{"formula": "TiSnS4", "sg": "P-3m1", "case": "As substituting for S (next to 3 Ti), 25% As", "xc": "PBE+D3(BJ)", "theoretical HOMO-LUMO energy gap ΔEHL [eV]": 0.000}
{"formula": "InGa3AlAs5", "sg": "#44", "xc": "GGA-PBEsol", "theoretical HOMO-LUMO energy gap ΔEHL [eV]": 0.130}
{"formula": "CuPt-ordered In2PAs", "sg": "#160", "case": "V_In^{0} (next to 1 As and 3 P), 28-atom cell", "xc": "PBE+rVV10L", "theoretical HOMO-LUMO energy gap ΔEHL [eV]": 0.000}
{"formula": "RbZn4As3", "sg": "#123", "xc": "AM05", "theoretical HOMO-LUMO energy gap ΔEHL [eV]": 0.153}
{"formula": "niobium monophosphide", "sg": "#44", "case": "Sn_P (site 1 of 2), under -3% of biaxial strain in the (100) plane, 1 in 18", "xc": "GGA-PBE", "theoretical HOMO-LUMO energy gap ΔEHL [eV]": 0.000}
{"formula": "In5GaP6", "sg": "#115", "case": "V_In^{0} (site 3 of 3), 24-atom cell", "xc": "HSEsol", "theoretical HOMO-LUMO energy gap ΔEHL [eV]": 0.000}
{"formula": "WMoS3Te", "sg": "#156", "case": "V_W^{0}, 24-atom cell", "xc": "HSE", "theoretical HOMO-LUMO energy gap ΔEHL [eV]": 0.051}
{"formula": "Ga5AlAs6", "sg": "#6", "case": "Hg_Ga (site 4 of 5), 1 in 10", "xc": "vdW-DF-cx", "theoretical HOMO-LUMO energy gap ΔEHL [eV]": 0.000}
{"formula": "SnSiGe2", "sg": "#115", "case": "P_Ge, 1 in 16", "xc": "AM05", "theoretical HOMO-LUMO energy gap ΔEHL [eV]": 0.000}
{"formula": "HfZrSe4", "sg": "#164", "case": "V_Se^{0} (next to 3 Hf), 24-atom cell", "xc": "LDA", "remark": "doubtful: the moment doesn't fit the electron count, so bands are partly filled on this k-mesh", "theoretical HOMO-LUMO energy gap ΔEHL [eV]": 0.000}
{"formula": "Ga2NAs", "sg": "#156", "case": "O_As (site 1 of 2), 1 in 8", "xc": "LDA", "theoretical HOMO-LUMO energy gap ΔEHL [eV]": 0.000}
{"formula": "YSc2AlN4", "sg": "#47", "case": "S_N (next to 2 Al and 4 Sc), 1 in 16", "xc": "GGA-PBE", "theoretical HOMO-LUMO energy gap ΔEHL [eV]": 0.000}
{"formula": "Ga5AlP6", "sg": "P3m1", "case": "Sn substituting for Ga (site 3 of 5), 20% Sn", "xc": "LDA", "theoretical HOMO-LUMO energy gap ΔEHL [eV]": 0.000}
{"formula": "Ge5Si3", "sg": "P3m1", "xc": "GGA-PBE", "theoretical HOMO-LUMO energy gap ΔEHL [eV]": 0.171, "theoretical width of the largest electronic gap close to EF [eV]": 0.247}
{"formula": "InGaSe2", "sg": "#187", "case": "Se_Ga^{0}, 32-atom cell", "xc": "HSE06@PBE", "theoretical HOMO-LUMO energy gap ΔEHL [eV]": 0.691, "net μ_spin per cell [Bohr magnetons]": 1, "maximum atom-resolved spin moment [Bohr magnetons]": 0.221}
{"formula": "GeBiSb3Te7", "sg": "P3m1", "xc": "LDA", "theoretical HOMO-LUMO energy gap ΔEHL [eV]": 0.155}
{"formula": "Co8GeSi7", "sg": "R3", "xc": "mBJ", "theoretical HOMO-LUMO energy gap ΔEHL [eV]": 0.000}
{"formula": "Tl2Ga2Se3Te", "sg": "#156", "xc": "PBE+D3(BJ)", "theoretical HOMO-LUMO energy gap ΔEHL [eV]": 0.000}
{"formula": "InGa3Al2N6", "sg": "#115", "case": "C_N (site 3 of 3), 16.7% C", "xc": "GGA-PBE", "theoretical HOMO-LUMO energy gap ΔEHL [eV]": 0.000}
{"formula": "alpha-dilithium oxide", "case": "V_O^{0}, 48-atom cell", "xc": "PBE0", "theoretical HOMO-LUMO energy gap ΔEHL [eV]": 3.951}
{"formula": "InGa3Se4", "sg": "#156", "xc": "rVV10", "theoretical HOMO-LUMO energy gap ΔEHL [eV]": 0.104}
{"formula": "Al4Se3S", "sg": "#156", "case": "Fe_Al (site 2 of 4), 1 in 16", "xc": "LAK", "theoretical HOMO-LUMO energy gap ΔEHL [eV]": 0.402}
{"formula": "Y2Sc3N5", "sg": "#139", "case": "O_N (next to 6 Sc), 20% O", "xc": "vdW-DF-cx", "theoretical HOMO-LUMO energy gap ΔEHL [eV]": 0.000}
{"formula": "BiSbTe3", "case": "Te_Bi^{0} in a sheet, 20-atom cell", "xc": "LDA", "theoretical HOMO-LUMO energy gap ΔEHL [eV]": 0.000}